Simulation summary

Within DFT-PBEsol, the (331) face of intermetallic PdSn2 in Fm-3m, #225 is found to have a surface energy of 0.74 J/m^2.
Within DFT-r2SCAN, the (110) surface of SrCaBN2F in Pnma is found to have a surface energy of 0.80 J/m^2.
The (0001) face of intermetallic Sc6AgPb in P-6m2, #187 was studied in DFT-r2SCAN, where its surface energy equals 1.14 J/m^2.
The (0001) face of intermetallic Ir9HgSn8Bi2 in P-3m1, #164 (alternative termination) was studied in DFT-r2SCAN, where its surface energy equals 0.21 J/m^2.
The (001) face of Sn2SeS in Pmc21, #26 was studied in r2SCAN+rVV10, where its surface energy equals 0.27 J/m^2.
Within DFT-r2SCAN, the (110) surface of LaIrSi3 in I4mm is found to have a surface energy of 1.40 J/m^2.
Within DFT-r2SCAN, the (01-12) face of silver scandium tin telluride (Ag4ScSn3Te8) in R-3m, #166 is found to have a surface energy of 0.31 J/m^2.
The (10-11) face of SnNiP2S6 in R3, #146 was studied in r2SCAN+rVV10, where its surface energy equals 0.21 J/m^2.
Within r2SCAN+rVV10, the (010) face of SbN9 in P-1, #2 is found to have a surface energy of 0.15 J/m^2.
Within DFT-r2SCAN, the (310) face of thorium titanium oxide (Th2TiO6) in C2/c, #15 (remark: perhaps lowered by a distortion) is found to have a surface energy of 1.01 J/m^2.
Within DFT-r2SCAN, the (10-14) face of yttrium platinum arsenide (YPtAs) in P63/mmc, #194 is found to have a surface energy of 1.10 J/m^2.
Within DFT-r2SCAN, the (0001) face of nickel gallium antimonide (Ni3Ga4Sb) in R3m, #160 (spin-unpolarized) is found to have a surface energy of 0.68 J/m^2.
The (10-1) face of sodium bismuth scandium telluride (Na2BiScTe4) in P2/m, #10 was studied in r2SCAN+rVV10, where its surface energy equals 0.38 J/m^2.
The (021) face of scandium germanide (ScGe2) in Cmcm, #63 was studied in DFT (LDA), where its surface energy equals 1.42 J/m^2.
The (0001) face of LiSiB in P63mc, #186 was studied in DFT-r2SCAN (remark: may be polar), where its surface energy equals 1.62 J/m^2.
The (0001) face of Ge3B7As3N7 in P-3, #147 was studied in DFT-r2SCAN, where its surface energy equals 0.06 J/m^2.